Computed values

## chromium bromide CrBr₂ (#12), at 1.5 GPa
rVV10 results
remark: not the ground state
longest distance from Br to its first shell of neighbours: 2.548 Å
change in volume: -6.061 %

## ordered CdS₀.₈Se₀.₂ (#160), +1.6% isotropic strain within the (10-10) plane
SevenNet-l3i5 (machine-learned potential) results
volume: 27 Å³ per atom